{"formula": "a Si dangling bond (backed by three N) near the interface of Si3N4 on the polar faces of GaN", "case": "5.1 Å into the amorphous Si3N4 from interface 2, the N face, (000-1), of GaN against Si3N4, total charge 0, reaction: Si-H → bare Si + H on a nearby anion", "xc": "HISS", "remark": "one path at one site in one model; not checked against measurements", "reaction energy [eV]": 1.59}
{"formula": "near-interfacial V_O in an amorphous ZrO2/SiO2 bilayer, both layers amorphous", "case": "1.2 Å into the amorphous ZrO2 from interface 1, total charge +2, reaction: H in the O vacancy + H on a nearby anion → the vacancy + H2", "xc": "DFT-HSE06", "remark": "one path at one site in one model; an end point may not be fully relaxed; not checked against measurements", "reaction energy [eV]": -0.58}
{"formula": "O vacancy near the interface of m-HfO2(001) on a-SiO2", "case": "2.2 Å into the amorphous SiO2 from interface 1, total charge 0, reaction: among the atoms of Si-Si + a free H atom, a step that breaks Si-Si and Si-O and forms Si-H", "xc": "DFT-r2SCAN", "remark": "one path at one site in one model; the start is hardly a minimum; not checked against measurements", "reaction energy [eV]": -1.32}
{"formula": "O_3≡Si• defect near the SiO2/Si(001) interface (model 2)", "case": "2.6 Å into the amorphous SiO2 from interface 1, total charge 0, reaction: Si• + H2 → Si-H + H", "xc": "DFT-r2SCAN", "remark": "one path at one site in one model; the reactants have a lower arrangement; the products have a lower arrangement; the same calculation in HSE06 missed its lab check", "reaction energy [eV]": 0.18}
{"formula": "SiO2 on Si0.75Ge0.25(001) strained to Si", "case": "Si dangling bond (backed by two Si and one Ge, a model of the Pb1 centre) near the interface, 1.0 Å into the Si0.75Ge0.25 from interface 1, total charge -1, reaction: Si-H + H in a bond of the channel → bare Si + H2", "xc": "HISS", "remark": "one path at one site in one model; the bonds that change differ from those named; the reactants have a lower arrangement; the products have a lower arrangement; the same calculation in HSE06 missed its lab check", "reaction energy [eV]": 0.21}
{"formula": "an O vacancy near the interface of amorphous Al2O3 on amorphous In3GaZn2O8", "case": "0.6 Å into the amorphous In3GaZn2O8 from interface 2, total charge +2, reaction: H in the O vacancy + H on a nearby anion → the vacancy + H2", "xc": "DFT-r2SCAN", "remark": "one path at one site in one model; the end was held apart, and is no minimum; the reactants have a lower arrangement; not checked against measurements", "reaction energy [eV]": 1.03}
{"formula": "a C dangling bond (backed by three Si) near the interface of Al2O3 on 4H-SiC(0001)", "case": "0.9 Å into the 4H-SiC from interface 2, the C face, (000-1), of 4H-SiC against Al2O3, total charge 0, reaction: C• + H2 → C-H + H", "xc": "DFT-r2SCAN", "remark": "one path at one site in one model; the released atom ends up bonded, not free; the start is hardly a minimum; the products have a lower arrangement; the same calculation in HSE06 missed its lab check", "reaction energy [eV]": -0.27}
{"formula": "near-interface Al dangling bond with three N back bonds for Si3N4 on polar-oriented Al0.25Ga0.75N", "case": "0.7 Å into the Al0.25Ga0.75N from interface 1, the metal face, (0001), of Al0.25Ga0.75N against Si3N4, total charge 0, reaction: Al-H + H′2 → Al-H′ + HH′", "xc": "DFT-HSE06", "remark": "one path at one site in one model; not checked against measurements", "reaction energy [eV]": 0.00}
{"formula": "a Si dangling bond (backed by three C) near the interface of SiO2 on the polar faces of 4H-SiC", "case": "0.8 Å into the 4H-SiC from interface 1, the Si face, (0001), of 4H-SiC against SiO2, total charge 0, reaction: Si• + NH3 → Si-NH2 + H", "xc": "HISS", "remark": "one path at one site in one model; an end point may not be fully relaxed; the path dips below its start; not checked against measurements", "reaction energy [eV]": 1.88}
{"formula": "near-interfacial V_O in an amorphous Al2O3/SiO2 bilayer, both layers amorphous", "case": "6.1 Å into the amorphous SiO2 from interface 1, total charge 0, reaction: among the atoms of Si-Si + H2, a step that breaks H-H and forms Si-H and Si-H", "xc": "RPBE", "remark": "one path at one site in one model; may include a change elsewhere in the stack; not checked against measurements", "reaction energy [eV]": -2.54}
{"formula": "normal O site near the interface of an amorphous Al2O3 film on amorphous InGaZnO4", "case": "3.9 Å into the amorphous InGaZnO4 from interface 2, total charge +1, reaction: O-H → H on another O, sought towards the channel's middle", "xc": "DFT-HSE06", "remark": "one path at one site in one model; may include a change elsewhere in the stack; the reactants have a lower arrangement; the products have a lower arrangement; not checked against measurements", "reaction energy [eV]": -0.53}
{"formula": "S vacancy near the interface of a-SiO2 on ML MoS2", "case": "1.5 Å into the monolayer MoS2 from interface 1, total charge 0, reaction: the S vacancy + H2 → 2 H on its cations", "xc": "r2SCAN+rVV10", "remark": "one path at one site in one model; not checked against measurements", "reaction energy [eV]": -0.17}